First-principles data

formula  symmetry  system  theory  remark  result
Pd<sub>5</sub>TlAs  No. 123  neutral antisite Tl on the Pd sublattice (Tl<sub>Pd</sub>) (12-fold site), 28-atom supercell  revTPSS  -  N(E) within ~0.4 eV of E<sub>F</sub> 0.301 states/eV per atom
CoNi3Si4  Pm  Al substituting for Ni (site 2 of 3), under +2% of biaxial strain in the (100) plane (on the ordered crystal's own axes), 16.7% Al  r²SCAN  -  N(E) within ~0.4 eV of E<sub>F</sub> 0.308 states/eV per atom
6R-CaSi2  R-3m  In substituting for Si (site 1 of 2), 1 in 16  GGA-PBEsol  -  N(E) within ~0.4 eV of E<sub>F</sub> 0.177 states/eV per atom
Ta2NbVN4  P3m1  W substituting for Nb (site 2 of 2), 25% W  GGA-PBE  -  N(E) within ~0.4 eV of E<sub>F</sub> 0.310 states/eV per atom
2H-TaS<sub>2</sub>  No. 194  -  r²SCAN+rVV10  doubtful  N(E) within ~0.4 eV of E<sub>F</sub> 0.593 states/eV per atom
Co2PtPd  Cmmm  neutral Pd-on-Pt antisite, 32-atom cell  GGA-PBE  -  N(E) within ~0.4 eV of E<sub>F</sub> 1.244 states/eV per atom; spin polarization near E<sub>F</sub> -68.32 %; total magnetic moment per cell 36.46 μ_B; largest single-site spin moment (m<sub>max</sub>) 1.930 μ_B
GdY5  Amm2  -  GGA-PBEsol  -  N(E) within ~0.4 eV of E<sub>F</sub> 1.736 states/eV per atom; spin polarization near E<sub>F</sub> -7.26 %; largest single-site spin moment (m<sub>max</sub>) 7.251 μ_B
1T-HfTe<sub>2</sub>  No. 164  Lu atom occupying a Hf lattice site (Lu<sub>Hf</sub>), x_Lu = 11.1%  r²SCAN+D3(BJ)  -  N(E) within ~0.4 eV of E<sub>F</sub> 0.161 states/eV per atom
Cu<sub>3</sub>Sn  No. 194  -  r²SCAN+SOC  -  N(E) within ~0.4 eV of E<sub>F</sub> 0.249 states/eV per atom
VCrP2Se8  P1  neutral Cr-on-P antisite, 36-atom cell  rVV10  doubtful: it relaxed to a cell whose proportions differ from the given one's by over 8%  N(E) within ~0.4 eV of E<sub>F</sub> 0.370 states/eV per atom; spin polarization near E<sub>F</sub> 72.14 %; total magnetic moment per cell 15.79 μ_B; largest single-site spin moment (m<sub>max</sub>) 2.734 μ_B
Mg<sub>5</sub>Pb  No. 155  neutral vacancy on the Mg sublattice (V<sub>Mg</sub>) (next to 9 Mg and 3 Pb), 24-atom supercell  LDA (VWN)  doubtful  N(E) within ~0.4 eV of E<sub>F</sub> 0.450 states/eV per atom
MnFeNi<sub>6</sub>  No. 123  Li atom occupying a Ni lattice site (Li<sub>Ni</sub>) (next to 4 Mn and 8 Ni), -2% equibiaxial strain parallel to (001), Li doping level 16.7%  GGA-PBEsol  -  N(E) within ~0.4 eV of E<sub>F</sub> 0.793 states/eV per atom; spin polarization near E<sub>F</sub> -25.09 %; total magnetic moment per cell 9.015 μ_B; largest single-site spin moment (m<sub>max</sub>) 3.383 μ_B
Si<sub>5</sub>C<sub>3</sub>  No. 6  neutral vacancy on the Si sublattice (V<sub>Si</sub>) (site 3 of 5), 32-atom supercell  LAK  -  N(E) within ~0.4 eV of E<sub>F</sub> 0.063 states/eV per atom
Al<sub>6</sub>N<sub>5</sub>P  No. 156  -  GGA-PBEsol  -  N(E) within ~0.4 eV of E<sub>F</sub> 0.080 states/eV per atom
Sn<sub>4</sub>Ge<sub>5</sub>Si<sub>5</sub>  No. 1  neutral Li interstitial (Li<sub>i</sub>), 28-atom supercell  r²SCAN  doubtful  N(E) within ~0.4 eV of E<sub>F</sub> 0.160 states/eV per atom
TiVO<sub>4</sub>  No. 7  -  GGA-PBEsol  -  N(E) within ~0.4 eV of E<sub>F</sub> 0.332 states/eV per atom; spin polarization near E<sub>F</sub> 91.21 %; largest single-site spin moment (m<sub>max</sub>) 1.101 μ_B
TiSn<sub>3</sub>Se<sub>8</sub>  No. 12  Sb atom occupying a Se lattice site (Sb<sub>Se</sub>) (site 3 of 4), x_Sb = 6.25%  DFT-LDA  -  N(E) within ~0.4 eV of E<sub>F</sub> 0.288 states/eV per atom
CoSn2  I4/mcm  -  GGA-PBE  -  N(E) within ~0.4 eV of E<sub>F</sub> 0.600 states/eV per atom
BaAl<sub>2</sub>  No. 227  neutral C interstitial (C<sub>i</sub>), 24-atom supercell  GGA-PBEsol  -  N(E) within ~0.4 eV of E<sub>F</sub> 0.438 states/eV per atom
SnGe<sub>6</sub>Si  No. 156  -  TPSS  -  N(E) within ~0.4 eV of E<sub>F</sub> 0.072 states/eV per atom
BaTi<sub>2</sub>As<sub>2</sub>O  No. 123  N atom occupying an O lattice site (N<sub>O</sub>), substituted fraction x = 1/4  GGA-PBE  -  N(E) within ~0.4 eV of E<sub>F</sub> 0.571 states/eV per atom
TaWS<sub>4</sub>  No. 164  -  rev-vdW-DF2  -  N(E) within ~0.4 eV of E<sub>F</sub> 0.331 states/eV per atom
V<sub>2</sub>Pt<sub>5</sub>NiSi<sub>8</sub>  No. 6  -  GGA-PBEsol  -  N(E) within ~0.4 eV of E<sub>F</sub> 0.486 states/eV per atom; spin polarization near E<sub>F</sub> 8.14 %; largest single-site spin moment (m<sub>max</sub>) 0.889 μ_B
HfTiSiGe  No. 47  Ga atom occupying a Ge lattice site (Ga<sub>Ge</sub>), x_Ga = 25%  GGA-PBEsol  -  N(E) within ~0.4 eV of E<sub>F</sub> 0.561 states/eV per atom
Cr<sub>2</sub>GaC MAX phase  -  N atom occupying a C lattice site (N<sub>C</sub>), x_N = 25%  DFT-LDA  -  N(E) within ~0.4 eV of E<sub>F</sub> 0.924 states/eV per atom
Hf<sub>3</sub>InN<sub>4</sub>  No. 221  Sc atom occupying a Hf lattice site (Sc<sub>Hf</sub>), substituted fraction x = 1/24  GGA-PBEsol  doubtful  N(E) within ~0.4 eV of E<sub>F</sub> 0.348 states/eV per atom
CuO  P42/mmc  under +1% of biaxial strain in the (001) plane  GGA-PBE  -  N(E) within ~0.4 eV of E<sub>F</sub> 0.581 states/eV per atom
Au5Sb  R32  neutral Au vacancy (next to 9 Au and 3 Sb), 24-atom cell  GGA-PBEsol  doubtful  N(E) within ~0.4 eV of E<sub>F</sub> 0.300 states/eV per atom
LiSb  No. 123  Au atom occupying a Li lattice site (Au<sub>Li</sub>), substituted fraction x = 1/16  SCAN  doubtful  N(E) within ~0.4 eV of E<sub>F</sub> 0.342 states/eV per atom
BaThTe<sub>4</sub>  No. 12  -  r²SCAN+D4  -  N(E) within ~0.4 eV of E<sub>F</sub> 0.119 states/eV per atom
Ta<sub>2</sub>NbC<sub>3</sub>  No. 155  -  GGA-PBEsol  -  N(E) within ~0.4 eV of E<sub>F</sub> 0.737 states/eV per atom; ω<sub>max</sub>(Γ) of the simulation cell 527.6 1/cm; enthalpy of mixing ΔH<sub>mix</sub> from the P-6m2 end members NbC and TaC -0.558 meV atom⁻¹
Ti<sub>8</sub>Si<sub>7</sub>Ge  No. 12  Sn atom occupying a Si lattice site (Sn<sub>Si</sub>) (site 2 of 5), substituted fraction x = 1/14  r²SCAN  -  N(E) within ~0.4 eV of E<sub>F</sub> 0.534 states/eV per atom